First-principles data

With r2SCAN+rVV10, we obtain for a surface Al atom (bonded to 4 O, and to N of the adsorbate; 1.7 Å below the adsorbate-free surface's top heavy atom) beside intact adsorbed SiMe2(NMe2)2 on Al2O3 (amorphous, 7.2 surface OH per nm²) (areal coverage of 0.90 per square nanometer) (remark: one small patch, and a learned potential made the glass; the surface is metastable, as it has a lower form) a shortest Al–O bond of 1.82 Å, a distance from Al to its farthest bonded O neighbor of 1.98 Å and a distance from surface Al to the bonded N atom of the adsorbate of 2.14 Å.